DFT results

r2SCAN+rVV10 predicts that wurtzite Al0.67Sc0.33N with Ca on 12.5% of the cation sites and compensating vacancies on 4.17% of the N sites (single-domain, fully relaxed Al26Sc16Ca6N46 supercell, one special quasi-random structure) (remark: this method missed its lab check; linear only in small strains) has a piezoelectric modulus d33 of 47.3 pm/V, a piezoelectric modulus d31 of -16.6 pm/V, a piezoelectric modulus d15 of -2.9 pm/V and a d33,f of a substrate-clamped film along the c axis of 21.22 pm/V. hybrid DFT (HSE06) predicts that wurtzite Al0.75Sc0.25N with 4.17% of the anions replaced by P (single-domain, fully relaxed Al36Sc12P2N46 supercell, one special quasi-random structure) (remark: the same calculation in r2SCAN+rVV10 missed its lab check) has a piezoelectric modulus d33 of 11.8 pm/V, a piezoelectric modulus d31 of -4.4 pm/V, a piezoelectric modulus d15 of -2.4 pm/V and a d33,f of a substrate-clamped film along the c axis of 7.82 pm/V. DFT (PBEsol) gives wurtzite GaN with Mg on 8.33% of the cation sites and Sn on 8.33% of the cation sites (stress-free, one quasi-random Ga40Mg4Sn4N48 cell, single domain) (remark: the same calculation in r2SCAN+rVV10 missed its lab check) a piezoelectric modulus d33 of 3.9 pm/V, a piezoelectric modulus d31 of -1.9 pm/V, a piezoelectric modulus d15 of -4.0 pm/V and a d33,f of a substrate-clamped film along the c axis of 2.83 pm/V. DFT (r2SCAN) predicts that polar orthorhombic (Pca21) ZrO2 with Ca on 6.25% of the cation sites and W on 6.25% of the cation sites (stress-free, one quasi-random Zr28Ca2W2O64 cell, single domain, axis 1 the long one and 3 along the polarization as counted from fluorite) (remark: not checked against measurements) has a piezoelectric modulus d33 of -2.4 pm/V, a piezoelectric modulus d31 of -7.3 pm/V, a piezoelectric modulus d32 of -2.9 pm/V, a piezoelectric modulus d15 of -5.1 pm/V, a piezoelectric modulus d24 of 9.3 pm/V and a d33,f of a substrate-clamped film along the c axis of -5.07 pm/V. DFT (LDA) gives wz-Al0.67Sc0.33N:Ca,Hf with 8.33% Ca and 8.33% Hf as percentages of all cation sites (single-domain, fully relaxed Al24Sc16Hf4Ca4N48 supercell, one special quasi-random structure) (remark: the same calculation in r2SCAN+rVV10 missed its lab check; uncertain, as one strain is very soft; functionals disagree widely) a piezoelectric modulus d33 of 336.3 pm/V. DFT (LDA) predicts that wz-AlN:Sr,Ge with 12.5% Sr and 12.5% Ge as percentages of all cation sites (single-domain, fully relaxed Al36Sr6Ge6N48 supercell, one special quasi-random structure) (remark: the same calculation in r2SCAN+rVV10 missed its lab check) has a piezoelectric modulus d33 of 5.9 pm/V, a piezoelectric modulus d31 of -2.6 pm/V, a piezoelectric modulus d15 of -5.0 pm/V and a d33,f of a substrate-clamped film along the c axis of 4.22 pm/V. hybrid DFT (HSE06) gives cation-deficient wurtzite Zn0.67Mg0.33O with 2.08% of cation sites vacant to compensate Ti on 2.08% of cation sites (single-domain, fully relaxed Zn30Mg16TiO48 supercell, one special quasi-random structure) (remark: the same calculation in r2SCAN+rVV10 missed its lab check) a piezoelectric modulus d33 of 13.8 pm/V, a piezoelectric modulus d31 of -5.8 pm/V, a piezoelectric modulus d15 of -8.4 pm/V and a d33,f of a substrate-clamped film along the c axis of 7.50 pm/V. DFT (r2SCAN) predicts that wz-AlN:Mg,Sn with 16.7% Mg and 16.7% Sn as percentages of all cation sites (single-domain, fully relaxed Al32Mg8Sn8N48 supercell, one special quasi-random structure) (remark: the same calculation in r2SCAN+rVV10 missed its lab check) has a piezoelectric modulus d33 of 6.6 pm/V, a piezoelectric modulus d31 of -2.8 pm/V, a piezoelectric modulus d15 of -3.6 pm/V and a d33,f of a substrate-clamped film along the c axis of 4.85 pm/V.